{"compound": "Sc₄In₂O₉", "space_group": "P3̄c1", "system": "N-for-O substitution (NO), 6f position, fractional coordinates 0.31, 0, 0.25", "method": "r2SCAN with HSE06 band edges", "remark": "further charges may be stable", "emission linewidth at 300 K for electron capture by the 0 charge state [eV]": 0.62}
{"compound": "Cd₂TeSe", "space_group": "I4̄2d", "system": "H interstitial defect (Hᵢ)", "method": "r2SCAN+rVV10 with HSE06 band edges", "(+/-) charge transition level above the VBM [eV]": 1.25, "(+/-) charge transition level below the CBM [eV]": 0.22}